DFT results

With r2SCAN+rVV10, we obtain for Ga2Se3(010) covered by cubic TaN(100) (remark: this method failed a lab check: work of separation) a work of separation of 1.27 J/m^2. Calculations on P-62m Pd2Si(0001) on Pa-3 SrN2O6(111) with r2SCAN+rVV10 with HSE06 band edges (remark: this method failed a lab check: a barrier's change between two metals on one substrate) yield an electron Schottky barrier of 0.72 eV and a hole Schottky barrier of 5.06 eV. With r2SCAN+rVV10, we obtain for BiScO3(010) covered by ScGe2(021) a d_min (film–substrate) of 1.87 Å. With r2SCAN+rVV10, we obtain for PtSi(011) covered by VH2(111) a work of separation of 1.79 J/m^2, a d_min (film–substrate) of 1.81 Å and a ΔΦ (VH2 relative to PtSi) of -0.53 eV. Calculations on I41/a SrZnF4(112) on R-3m YOF(01-12) with r2SCAN+rVV10 with HSE06 band edges yield an Ev(SrZnF4) - Ev(YOF) of -2.25 eV and an Ec(SrZnF4) - Ec(YOF) of -1.25 eV. Calculations on As in place of Si at the interface of NiSi2(110) on Si(110) (0.8×10¹⁴ per cm²) with DFT (r2SCAN) (remark: a nearly equal site gives another shift; an idealized interface; this method failed its lab check) yield a segregation energy relative to bulk silicon of -0.50 eV, a ΔE_seg (NiSi2 bulk → interface) of -0.85 eV and a change in n-type Schottky barrier height (doped − undoped) of -0.14 eV. With r2SCAN+rVV10, we obtain for Bi2O2Se(112) covered by ScAl3N4(010) [wurtzite (11-20)] a work of separation of 1.03 J/m^2, a d_min (film–substrate) of 1.78 Å and an interfacial dipole shift of -0.16 eV. With DFT (r2SCAN), we obtain for S in place of Ge or Si at the interface of Si0.5Ge0.5 on Si(001) (0.84×10¹⁴ per cm²) (remark: the alloy is an ordered stand-in) a segregation energy relative to bulk silicon of -0.02 eV and a ΔE_seg (Si0.5Ge0.5 bulk → interface) of -0.05 eV. Calculations on P-3m1 PtTe2(0001) on P63/m AcBr3(10-10) with r2SCAN+rVV10 (remark: this method failed a lab check: work of separation) yield a work of separation of 0.14 J/m^2. Calculations on the ZnO(10−10)/Cu3Au(111) interface with r2SCAN+rVV10 with HSE06 band edges yield an electron Schottky barrier of 0.35 eV. With DFT (r2SCAN), we obtain for TaPd2 on H-terminated diamond(001) an interfacial energy of 1.87 J/m^2. With DFT (r2SCAN), we obtain for the Tl/β-Ga2O3(-201) metal-semiconductor junction an interfacial energy of 1.00 J/m^2.